Simulation summary

rhombohedral TiBaO₃ [R3m, no. 160], titanium-site gallium (GaTi)
functional: HSE
displacement of Ga from the lattice site in charge state +1: 0.37 Å